DFT results

compound; system; theory; remark; ΔE‡_rev (adsorbed products → TS) [eV]
β-Si₃N₄(0001) slab capped with 6.0 NH₂/nm² and 6.0 NH/nm²; "etch step (*N)2(*NH)Ge(NH2) + HCl(g) → (*N)2(*NH)GeCl + NH3(g) (HCl replacing NH2; Ge in place of the reacting Si atom), 1.50 nm² cell"; r²SCAN+rVV10; "this method missed its lab check on barriers; a higher saddle may lie on the way; the saddle covers only a later part of the step; the saddle covers only part of the step"; 1.12